Compound & Symmetry & System & Theory & Remark & Result \\
\hline
amorphous SiO2 surface bearing 4.1 OH groups per nm² & - & reaction O-H* + MoCl5 → O-MoCl4* + HCl at a full inhibitor layer of pinacolborane (bound by HBpin + H* → BC6H12O2* + H2; 2.8 per nm²), less one molecule per cell,, 1.45 nm² cell & optB88-vdW//r2SCAN+rVV10 & not checked against measurements; one patch of a glass that a learned potential made; the slab has a lower form & saddle-point energy relative to the isolated reactants 0.17 eV; barrier height measured from the adsorbed state 1.15 eV; ΔETS, inhibited minus uninhibited surface, each at its best site 0.79 eV; E(adsorbed products) − E(separated reactants) -0.25 eV; reaction energy from the separated reactants to the separated products 0.21 eV \\
reaction WCl5* + Si* → WCl4* + SiCl* on the W(110) surface & - & - & harmonic transition-state theory on rev-vdW-DF2 & this method missed its lab check on barriers; only an estimate, as no saddle converged & lg(k_rev/s⁻¹) at 300 °C, site-normalised, unit coverages 4.5 \\
amorphous TiO2 with 4.1 OH per nm² & - & reaction O-H* + RuO4 → O-RuO3(OH)*, 1.46 nm² cell & HSE06-D3(BJ)//r2SCAN+rVV10 & not checked against measurements; its electronic state is in doubt; one patch of a glass that a learned potential made & E(adsorbed products) − E(separated reactants) 0.34 eV \\
fragmentation of a free La(NH2) molecule into La⁺ + NH2⁻ by inelastic electron scattering & - & - & CCSD(T)//ωB97X-D3(BJ) & not checked against measurements; an atom's spin-orbit lowering may be too small & thermodynamic energy threshold E_thr at 0 K 9.03 eV \\
gas-phase dissociative ionization e⁻ + TiCl2(NMe2)2 → TiCl2(NMe2)⁺ + NMe2 + 2 e⁻ & - & - & r2SCAN-D4//ωB97X-D3(BJ) & not checked against measurements & thermodynamic energy threshold E_thr at 0 K 10.56 eV \\
oxygen vacancy in amorphous indium–gallium–zinc oxide (In:Ga:Zn atomic ratio 1:2:1) & - & 171-atom sample no. 5 & HISS & a learned potential made the glass; not checked against measurements; corrected for the glass's own relaxation & (+2/0) charge transition level below the conduction band minimum, between the most stable site of each charge state 0.57 eV \\
Pd2Be & I4/mmm & r2SCAN structure & LAK + Boltzmann transport with a constant mean free path & not checked against measurements & transverse orbital magnetoresistance ratio averaged over three axes for field times mean free path of 100 T nm 0.29 %; transverse orbital magnetoresistance ratio averaged over three axes for field times mean free path of 1000 T nm 13 %; longitudinal Lorentz-force magnetoresistance Δρ/ρ0 (three-axis mean, B × mean free path = 100 T nm) 0.12 %; longitudinal Lorentz-force magnetoresistance Δρ/ρ0 (three-axis mean, B × mean free path = 1000 T nm) 3.8 % \\
InGaZnO4 in a low-density amorphous state at 5.24 g/cm³ & - & O atom (bonded to 2 In, 1 Ga and 1 Zn; 2.02 Å from the defect) at interstitial H (charge -1; as a hydroxyl; nearest metals Ga at 2.4 Å, Zn at 2.5 Å, Ga at 2.6 Å, Zn at 2.6 Å and Zn at 3.0 Å) & r2SCAN & not checked against measurements; a learned potential made the glass; metals trap two of the electrons, and in HSE06 such forms are almost never as stable as charge +1; includes a lasting rearrangement of the glass; without the cell's charged background, about 0.2 eV higher per unit of positive charge; with the core hole its sign may differ & initial-state contribution to the O 1s binding energy shift from the average over O atoms in the defect-free film 0.30 eV; change in the atom's initial-state O 1s binding energy on introducing the defect 0.21 eV \\
electron-induced dipolar dissociation of gaseous MoOFCl into O⁻ and MoFCl⁺ & - & - & r2SCAN-D4//ωB97X-D3(BJ) & not checked against measurements & thermodynamic energy threshold E_thr at 0 K 13.99 eV \\
NiAl & Pm-3m & free-standing 0.61 nm thick (110) film, 3 atomic layers, with 8.6 F atoms/nm² adsorbed in an ordered layer on the top face, 300 K, current along [1-10] & PBEsol on rescaled r2SCAN geometries & not checked against measurements & ballistic conductance per unit width 7.10 G₀/nm; conductance per unit cross-section in the ballistic limit 0.907 ×10¹⁵ S/m²; per-area ballistic conductance ratio (G/A)/(G/A)_bulk 0.879; electrical conductivity normalized to the bulk value for the same constant relaxation time 0.707; G_bal/G_bal,clean along the same crystal direction 1.03 \\
gas-phase dissociation Al(acac) → Al + acac & - & acac: acetylacetonato & B2GP-PLYP-D3(BJ)//ωB97X-D3(BJ) & not checked against measurements & bond dissociation energy D_0 5.25 eV \\
polar o-ZrO2 with 6.25% of the cations replaced by Ti & - & (001) film at -3% biaxial strain, one quasi-random Zr30Ti2O64 cell & r2SCAN+rVV10 & - & average QTAIM atomic charge of Ti 2.35 e; average QTAIM atomic charge of Zr 2.68 e; average QTAIM atomic charge of O -1.33 e \\
non-crystalline In-Zn oxide of metal composition In:Zn = 5:1 & - & O atom (bonded to 4 In and 1 Zn at 2.12 to 2.41 Å), defect-free, quenched sample 1 & LAK on r2SCAN geometries & such values missed their lab check; a learned potential made the glass; the sign means little, as η is near 1 & C_Q(¹⁷O) -1.20 MHz \\
Al(CH3CH(CH2)CH3)(N(CH3)2) adsorbed on Al-terminated Al3Ti(110) & - & - & r2SCAN+rVV10//rev-vdW-DF2 & the same calculation in rev-vdW-DF2 missed its lab check & formation energy referenced to solid Al and gas-phase CH4, NH3 and H2 2.75 eV \\
amorphous Ga-Zn oxide (Ga:Zn = 2:1) & - & Zn atom (bonded to 4 O; 3.83 Å from the defect) at interstitial H (charge +1; as a hydroxyl; nearest metals Ga at 2.2 Å, Ga at 2.3 Å, Ga at 2.6 Å, Ga at 2.8 Å and Ga at 3.4 Å) & r2SCAN & not checked against measurements; a learned potential made the glass; without the cell's charged background, about 0.2 eV higher per unit of positive charge; with the core hole its sign may differ & initial-state contribution to the Zn 1s binding energy shift from the average over Zn atoms in the defect-free film -0.01 eV; change in the atom's initial-state Zn 1s binding energy on introducing the defect 0.00 eV \\
gaseous Ru(Me-amd)2 & - & name: bis(N,N'-dimethylacetamidinato)ruthenium & ωB97X-D3(BJ) & - & ZPVE 7.181 eV \\
amorphous In-Ga oxide (In:Ga = 1:1) & - & Ga atom (with a share of the trapped electrons; neighbours O at 1.86, 1.88 and 2.01 Å; nearest metal In at 2.70 Å; 1.6 Å from the defect) at an O vacancy (charge 0; the missing O was bonded to 1 In and 2 Ga; nearest metals Ga at 1.6 Å, In at 1.6 Å, Ga at 2.7 Å, Ga at 3.0 Å and In at 3.2 Å) & r2SCAN & a learned potential made the glass & number of s electrons gained within the atom's sphere on introducing the defect 0.09 \\
interstitial O2 molecule in amorphous In-Ga-Zn oxide (In:Ga:Zn = 2:1:1) & - & charge -2, as a peroxide ion, with O bonded to In at 2.20 Å, In at 2.28 Å, and O bonded to Zn at 2.04 Å, In at 2.32 Å & r2SCAN & a learned potential made the glass; in a larger cell the conduction band may take its electrons & O–O bond distance 1.488 Å; maximum harmonic wavenumber ν̃_max of the defect atoms, host held fixed 831 cm^-1; mean q_Bader of that O -0.69 e \\
TiSi & Pnma & H migration by the interstitial mechanism & RPBE on rescaled r2SCAN geometries & not checked against measurements & [010] migration barrier ΔE_mig without zero-point vibrational energy (ZPVE) 0.60 eV; migration energy Em along [010] including r2SCAN ZPE 0.62 eV \\
β-Si3N4(0001) surface terminated with 6.0 F and 6.0 NH per nm² & - & reaction Si* + F* + CH4(g) → Si(CH3)* + HF(g) at a top Si atom (originally bonded to 3 N and 1 F), 1.50 nm² cell & rev-vdW-DF2//r2SCAN+rVV10 & not checked against measurements & energy change on ligand uptake 1.64 eV \\
Si interstitial in a-Ta4N & - & relaxed from the largest voids, mean over sites & PBEsol on r2SCAN geometries & the same calculation in r2SCAN missed its lab check; a learned potential made the glass; single hops understate the barrier to diffusion & lowest barrier for a single hop 2.12 eV; saddle-point energy of the lowest-barrier hop relative to bulk Si 0.61 eV \\
bare Ru(0001) & - & reaction Hf(NMe2)4 → C8H23HfN4* + H* (by C-H scission; Hf(NMe2)4 = tetrakis(dimethylamido)hafnium) at a full inhibitor layer of trimethylamine (bound by NMe3 → C3H8N* + ½ H2; 3.2 per nm²), less one molecule per cell,, 1.57 nm² cell, gas at 10 Pa & transition-state theory on rev-vdW-DF2//r2SCAN+rVV10 & not checked against measurements; with estimated vibrations & Arrhenius activation energy Ea with the adsorbed state as initial state, T = 250 °C 0.58 eV; log10[k(250 °C)/s⁻¹] for the adsorbed precursor state reacting 3.0; log10(k_rev/s⁻¹) at 250 °C 6.7; log10 of the reactive uptake coefficient at 250 °C -8.8 \\
aqueous reaction with reactants SiF4 and H2O2 and products HF and SiF3(OOH) & - & undissociated molecules at 1 mol/L in pure water, no explicit solvent & ωB97M-V/SMD//B3LYP-D4 & checked against only a few measurements; the continuum hydrates HF too weakly & reaction Gibbs energy ΔrG at 25 °C 52.8 kJ mol⁻¹; electronic reaction energy 49.9 kJ mol⁻¹ \\
tetragonal GeO2 & - & substitutional Co on the Ge site (Co_Ge), in its lowest form at each charge & DD-r2SCAN & the supercell may bias an open shell's anisotropy; not checked against measurements & formation energy shift per percent of tensile biaxial (001) strain, q = -2, at EF = EV -154 meV/%; strain coefficient of the formation energy for uniaxial stress along [100], tension positive, charge state q = -2, EF = VBM -40 meV/% \\
a free-standing (001) film of 6 cation layers cut from monoclinic (P21/c) HfO2 & - & 1×2 cell, bare & r2SCAN+rVV10 & not checked against measurements; the k-mesh can miss a band edge & electron affinity from the bulk CBM, averaged over both surfaces 3.51 eV \\
gaseous TeCl3 & - & name: tellurium trichloride & B2GP-PLYP-D3(BJ)//ωB97X-D3(BJ) & - & adiabatic electron affinity 3.75 eV \\
the reaction AlCl2* → AlCl* + Cl* on Al/Co-terminated CoAl(110) & - & - & rev-vdW-DF2 & this method puts whole depositions too far uphill & reaction energy with each species adsorbed separately -0.33 eV \\
gaseous BiMe3 & - & name: trimethylbismuth & binary-encounter-Bethe (BEB) theory on Hartree-Fock orbitals with an ωB97M-V threshold & not checked against measurements & peak total electron-impact ionisation cross-section 14.1 Å²; electron energy at the ionization cross section maximum 64 eV \\
bare Cu(111) surface & - & reaction EtSH → SH* + C2H5* (EtSH = ethanethiol), 0.88 nm² cell, gas at 10 Pa & transition-state theory on rev-vdW-DF2//r2SCAN+rVV10 & this method missed its lab check on sticking probabilities; with estimated vibrations & log10[k(250 °C)/s⁻¹] for the adsorbed precursor state reacting 2.9 \\
wurtzite AlN with Mg on 8.33% of the cation sites and Ti on 8.33% of the cation sites & - & (0001) film at +2% biaxial strain, one quasi-random Al40Mg4Ti4N48 cell & r2SCAN+rVV10 & - & ECN of N 3.9; average bond length lav of N 1.919 Å \\
hydrogen-terminated Si(001)-2×1 surface with an in-plane strain of −3.0% & - & neutral Sn atom on Si's site, 2.22 nm² cell & r2SCAN+rVV10 & its k-points omit Γ, so the gap may be too wide & highest occupied level of the slab (with Sn in the third atomic layer (between the dimer rows), relative to vacuum) -4.86 eV; lowest unoccupied level of the slab (with Sn in the third atomic layer (between the dimer rows), relative to vacuum) -3.74 eV; highest occupied level of the slab (with Sn in the third atomic layer (under a dimer row), relative to vacuum) -4.89 eV; lowest unoccupied level of the slab (with Sn in the third atomic layer (under a dimer row), relative to vacuum) -3.76 eV \\
polar orthorhombic (Pca21) ZrO2 with Sr on 3.12% of the cation sites and compensating vacancies on 1.56% of the O sites & - & (001) film at -3% biaxial strain, one quasi-random Zr31SrO63 cell, uniform polarization reversal with the polar and spacer layers swapping roles & r2SCAN+rVV10 & - & average displacement of the anions with respect to the cations 0.585 Å; mean effective charge of an anion over its switching displacement -2.08 e \\